First-principles data

## Sc3CoBC3 (Cm), -1.5% uniaxial strain along [100]
LDA results
V/N: 10.8 Å³/atom

## ordered Hf0.5Zr0.5 (P-6m2), -1% biaxial strain in the (0001) plane
SevenNet-l3i5 (machine-learned potential) results
V/N: 22.9 Å³/atom

## Hf5MoC4 (P-3m1), at 2 GPa
PET-OMat-S (machine-learned potential) results
V/N: 14.6 Å³/atom

## AsClCuGa (I2_12_12_1), -2.4% biaxial strain in the (100) plane
PET-OMat-S (machine-learned potential) results
V/N: 22.5 Å³/atom